## tetragonal Y₂ScRh₃ in P4/mmm
DFT (PBEsol) results
density of states within about 0.4 eV of the Fermi level: 0.473 states/eV per atom